Q: What does PBEsol give for titanium at the symmetric [1-10] tilt boundary Σ3 (112) of fcc rhodium (1.41 solute atoms per nm²) (remark: the same calculation in r2SCAN missed its lab check)?
A: The segregation energy from its most stable site in bulk Rh (negative if bound) (most stable site) is -0.09 eV.

Q: What does HSE06//r2SCAN+rVV10 give for initially bare 4H-SiC(11-20) after adsorption of 18.6 F per nm² (1.07 nm² cell) (remark: a rebuilt layer, which a real surface needn't reach; r2SCAN+rVV10 missed its lab check on level shifts)?
A: The shift of the vacuum level from the unmodified surface (against the potential deep in the slab) is 1.78 eV.

Q: What does rev-vdW-DF2 give for Rh(CH2CHCH2)(CO)2* → Rh(CH2CHCH)(CO)2* + H* on Al/Rh-terminated RhAl(110) with 4.0 preadsorbed C2H5 per nm² (1.01 nm² cell) (remark: this method missed its lab check on clean surfaces' barriers; the layer rearranges into a higher form than its reference, and a lower one may exist; the barrier may be too high, as the path starts above the reactants' lowest state)?
A: The activation barrier from the adsorbed reactant is 1.42 eV.

Q: What does r2SCAN molecular dynamics give for the recoil ejection of Ta from the surface of bare cubic TaN(100) (kick along the outward normal to the Ta atom, which has 5 Ta-N bonds to the surface and lies 0.35 Å below the highest atom, 0.77 nm² cell at 0 K, one trajectory after a recoil of 9.477 eV)?
A: The magnetic moment within the Ta's atomic spheres (at 16.41 fs) is 0.56 μB, the magnetic moment within the Ta's atomic spheres (at 36.06 fs) is 1.34 μB, the magnetic moment within the Ta's atomic spheres (at 55.71 fs) is 1.63 μB, the magnetic moment within the Ta's atomic spheres (at 78.17 fs) is 2.12 μB, the magnetic moment within the Ta's atomic spheres (at 109.04 fs) is 2.45 μB and the magnetic moment within the Ta's atomic spheres (at 151.15 fs) is 2.17 μB.

Q: What does r2SCAN+rVV10 give for layered hexagonal (held flat) AlN with Zr on 6.25% of the cation sites and compensating vacancies on 2.08% of the cation sites (clamped to the wurtzite phase's (0001) plane at +1% biaxial strain, one quasi-random Al44Zr3N48 cell) (remark: not checked against measurements)?
A: The energy relative to the wurtzite film is 261.8 meV per formula unit.

Task: estimate the HSE06 result for a nearest-neighbor V_O–Cl_O pair in monoclinic ZrO2 (charge 0, spin 1/2, on the O site with 3 Zr at a mean 2.09 Å and the O site with 3 Zr at a mean 2.09 Å, about C1 symmetry, nucleus: Zr with 5 O at 2.11 to 2.34 Å and 1 Cl at 2.42 Å, with the most spin) (remark: not checked against measurements).
Answer: quadrupole coupling eQVzz/h of ⁹¹Zr -40.0 MHz and field-gradient asymmetry η 0.13

Task: estimate the HSE06 result for C on O's site next to Y on Al's site in α-Al2O3 (R-3c) (charge +3, spin 1/2, about C1 symmetry, nucleus: O with 3 Al at 1.81 to 1.92 Å and 1 Y at 2.48 Å, 2.6 Å from the atom with the most spin).
Answer: isotropic ¹⁷O hyperfine coupling a -7.73 MHz, axial ¹⁷O hyperfine coupling b (A∥ = a + 2b) -3.76 MHz, quadrupole coupling eQVzz/h of ¹⁷O 2.62 MHz, field-gradient asymmetry η 0.89, net spin on the atom (in its Voronoi cell) 0.024 electrons and net s spin on the atom (in its PAW sphere) 0.001 electrons

Task: estimate the LAK on r2SCAN geometries result for a Ga atom (neighbours O at 1.88, 1.89 and 1.90 Å; nearest metal Ga at 3.03 Å; 2.27 Å from the defect) with the most spin in its sphere at an O vacancy holding one H (charge 0; as H on metal; the missing O was bonded to 3 Ga; nearest metals Ga at 1.9 Å, Ga at 2.1 Å, Ga at 2.3 Å, Ga at 3.1 Å and Ga at 3.1 Å) in amorphous Ga2O3 (remark: a learned potential made the glass; this form is never the stable one in HSE06).
Answer: net s spin on the atom (in its PAW sphere) 0.192 electrons, net p spin on the atom (in its PAW sphere) 0.100 electrons and net d spin on the atom (in its PAW sphere) 0.006 electrons

Q: What does PBEsol give for the band of the N-H stretch of hydrogen-bonded NH bonded to two Si (one mode per cell) at the reacting site after the step N-H* + HfBr4 → N-HfBr3* + HBr on β-Si3N4(0001) with 6.0 NH2 and 6.0 NH per nm² (1.5 nm² cell) (remark: not checked against measurements; the product may have lower forms)?
A: The infrared intensity (per cell, field normal to the surface) is 53 km/mol.

Q: What does DD-PBE0 on r2SCAN geometries give for an extra Rh atom in amorphous Na2Si2O5 (charge 0, mean over cells' lowest sites) (remark: not checked against measurements; a learned potential made the glass)?
A: The solution energy (against a free Rh atom) is -1.18 eV.

Task: estimate the rev-vdW-DF2//r2SCAN+rVV10 result for the etch step SOCl2(g) → Cl (on 2 La) + SOCl (on 1 La and 1 O), with the surface's La-O formed (SOCl2 breaking its S-Cl bond) on bare hexagonal La2O3(0001) (1.20 nm² cell) (remark: not checked against measurements).
Answer: reaction energy (from the separated reactants to the product) -2.03 eV

Q: What does rev-vdW-DF2 give for the CH2CCHNCH2* → CH2CCHNCH* + H* step on the (101) face of Al/Cu-terminated θ-CuAl2?
A: The C-H distance in the transition state (breaking bond) is 1.71 Å, the magnitude of the transition state's imaginary frequency (rigid slab) is 877 cm-1, the net Bader charge on the adsorbate in the transition state is -2.66 e and the zero-point correction to the forward barrier is -0.18 eV.

Q: What does r2SCAN+rVV10 give for a surface O atom (bonded to Si, and to Fe of the adsorbate; 0.4 Å below the adsorbate-free surface's top heavy atom) beside the adsorbed product of the step O-Fe(C5H5)* + H2S → O-Fe(SH)* + CpH (earlier: FeCp2 binds at O-H and loses Cp as CpH) on low-cristobalite SiO2 (101) facet terminated by single silanols at 4.9/nm² (coverage 0.61 per nm²) (remark: the product may have lower forms)?
A: The bond length O-Si is 1.60 Å and the bond length O-Fe (to the adsorbate) is 1.82 Å.

Task: estimate the DD-r2SCAN result for the point defect Ge_Ti in anatase TiO2 (net spin 1 μB at charge +1 and 0 μB at charge 0) (remark: from an extrapolated curve; such barriers missed their lab check, and real ones can be far lower).
Answer: Marcus capture barrier (electron capture at charge +1) 0.63 eV

Task: estimate the r2SCAN+rVV10 result for a Mg atom (bonded to 6 C, and to N of the surface) of intact adsorbed MgCp2 on bare TiN(100) (coverage 0.86 per nm²) (remark: partly dissociated, with a bond stretched by over 18%).
Answer: shortest bond length Mg-C 2.33 Å, longest bond length Mg-C 2.39 Å, bond length Mg-N (to the surface) 2.07 Å and height above the adsorbate-free surface's top heavy atom 2.2 Å

Task: estimate the one-shot HSE06 on r2SCAN+rVV10 orbitals and geometries result for an antipolar o-ZrO2 (001) film (Pbca, freestanding, 6 cation layers thick) (indexed on a 10.1 × 5.3 × 5.1 Å cell, bare, doped with 1 Si for Zr per 53 Å² cell, dopants in the second cation layer) (remark: not checked against measurements).
Answer: solution energy (taking up α-cristobalite and giving off monoclinic ZrO2) 0.834 eV per Si

Q: What does LAK on r2SCAN geometries give for an In atom (bonded to 4 O; to 5 O without the defect; 3.81 Å from the defect) at interstitial H (charge +1; as a hydroxyl; nearest metals Zn at 2.5 Å, In at 2.7 Å, Zn at 3.0 Å, Zn at 3.1 Å and Ga at 3.4 Å) in InGaZnO4 (amorphous, low density, 5.24 g/cm³) (remark: such values missed their lab check, which had only other elements; a learned potential made the glass; includes a lasting rearrangement of the glass)?
A: The quadrupole coupling C_Q of ¹¹⁵In is 320 MHz.

Q: What does r2SCAN give for Ca on W's site in WSi2 (I4/mmm) (remark: not checked against measurements; may not be converged with the cell's size)?
A: The solution energy (against bulk Ca and bulk W) is 4.12 eV.

Task: estimate the HSE06 on r2SCAN geometries result for an O atom (bonded to 4 In at 2.08 to 2.32 Å) in amorphous mixed oxide of indium, gallium and zinc in the atomic proportions 5:1:6 (defect-free, quenched sample 6) (remark: such values missed their lab check; a learned potential made the glass).
Answer: quadrupole coupling C_Q of ¹⁷O 1.93 MHz

Task: estimate the PW6B95-D3(BJ)//ωB97X-D3(BJ) result for the gas-phase abstraction Ir(acac)(CO)2 + O → Ir(CH3C(O)CHC(CH2)O)(CO)2 + OH (acac: acetylacetonate) (remark: the same calculation in ωB97M-V missed its lab check on activation energies).
Answer: transition-state enthalpy at 298 K (relative to the separated reactants, triplet path, step 1 of 2) 8.5 kJ/mol

Q: What does r2SCAN give for a nearest-neighbor Si_Hf–Si_Hf pair in HfZrO4 (Pc, No. 7) (polar orthorhombic phase, Hf and Zr in alternate (001) planes, charge 0, C1 symmetry, atom: the defect's Si with the shorter distance to its nearest O, with 5 O as neighbours)?
A: The on-site force constant (stiffest axis, with all other atoms held) is 32.8 eV/Å², the on-site force constant (middle axis, with all other atoms held) is 27.8 eV/Å² and the on-site force constant (softest axis, with all other atoms held) is 15.3 eV/Å².

Task: estimate the LAK on r2SCAN geometries result for an O atom (bonded to 2 In and 2 Zn; 3.74 Å from the defect) at interstitial H (charge -1; as H on metal; nearest metals Zn at 1.7 Å, In at 1.9 Å, Zn at 2.7 Å, Zn at 2.8 Å and Zn at 3.0 Å) in amorphous indium zinc oxide with an atomic In:Zn ratio of 1:5 (remark: such values missed their lab check; a learned potential made the glass; usually not the lowest form at this charge; includes a lasting rearrangement of the glass).
Answer: quadrupole coupling C_Q of ¹⁷O -2.66 MHz

Task: estimate the r2SCAN result for a nearest-neighbor V_N–As_N pair in GaN (net spin 0 μB at charge +3 and 1 μB at charge +2, in a metastable form at charge +2) (remark: one charge is never the lowest (negative U); one charge would lose its carrier to a band; such values missed their lab check).
Answer: emission width at 0 K (electron capture at charge +3) 0.38 eV

Task: estimate the RPBE result for a near-interface Si dangling bond backed by three C, SiO2 on the polar faces of 4H-SiC, model 3 (0.6 Å into the 4H-SiC from interface 1, the Si face, (0001), of 4H-SiC against SiO2, total charge 0, reaction: Si• + NH3 → Si-NH2 + H) (remark: one path at one site in one model; the bonds that change differ from those named; the released atom ends up bonded, not free; not checked against measurements).
Answer: forward barrier 0.72 eV, reverse barrier 1.42 eV and reaction energy (final less initial state) -0.70 eV

Task: estimate the r2SCAN+rVV10//rev-vdW-DF2 result for the reaction NiH(tmeda)Cl* → Ni(tmeda)Cl* + H* on Al-terminated Ni2Al3(10-11) (tmeda: tetramethylethylenediamine) (remark: this method puts whole depositions too far uphill).
Answer: reaction energy (each species adsorbed separately) 0.06 eV

Q: What does r2SCAN+rVV10 on r2SCAN geometries give for an extra Rh atom in amorphous AlN (mean over cells' lowest sites) (remark: not checked against measurements; a learned potential made the glass)?
A: The transition level above valence band (+1/0) is 1.02 eV and the transition level above valence band (0/-1) is 1.28 eV.

Q: What does LDA on r2SCAN+rVV10 geometries give for a shorted metal-ferroelectric-metal structure of Pca2_1 ZrO2(001) with Mo(110) as top and bottom electrodes (8 cation planes thick, bcc Mo strained to fit the film, abrupt single-domain model, polarization counted from cubic fluorite, with 1/2 N added for each outermost cation at its top interface, polarized toward the top interface) (remark: not checked against measurements)?
A: The shift of the top interface's electron barrier from the stoichiometric interface's is -0.46 eV.

Task: estimate the harmonic transition-state theory on RPBE//rev-vdW-DF2 result for the surface dissociation step SiF2I2* + * → SiFI2* + F* on Si/Ti-terminated Ti5Si3(0001) (remark: the program warned about an electronic state; the barrier may be too low, as DFT didn't follow the whole path; it probably has a faster way to split).
Answer: log10 of the backward rate constant in s⁻¹ (300 °C, per site at unit coverages) -0.6 and log10 of the reaction probability per collision from the gas (300 °C) 0.0

Task: estimate the PBEsol (partly with r2SCAN force constants) + T-matrix result for interstitial Fe in C (Fd-3m) (charge +1, 1 unpaired electron) (remark: not checked against measurements; leaves out scattering by the defect's spin or reorientation; from a small supercell, whose images affect the defect strongly).
Answer: lowest resonant phonon-scattering frequency (sharp or broad, from the scattering phase shifts) 7.6 THz

Task: estimate the harmonic transition-state theory on rev-vdW-DF2 result for MoO2Br2* → MoO2Br* + Br* on Mo(110) precovered with 10.7 CO/nm² (1.12 nm² cell) (remark: this method missed its lab check on clean surfaces' barriers; the saddle has no imaginary mode on a rigid slab; any barrier to entering the layer is left out; may be too fast, as any rise to the separated fragments isn't counted).
Answer: log10 of the reaction probability per collision from the gas (300 °C, if the layer doesn't block it) -0.3

Task: estimate the PBEsol on r2SCAN geometries result for the point defect Co_Si in TiSi (Pnma, No. 62) (rich limits set by the pure elements or spontaneous vacancies, ignoring other compounds) (remark: not checked against measurements).
Answer: solution energy (Ti-rich, Co from bulk Co) -0.45 eV and solution energy (Si-rich, Co from bulk Co) 1.26 eV

Q: What does r2SCAN give for an Mo atom inserted into amorphous Ta3N5 (charge +4, mean over cells' lowest sites) (remark: a learned potential made the glass)?
A: The Bader charge of Mo is 2.05 e and the net spin moment is 0.0 μB.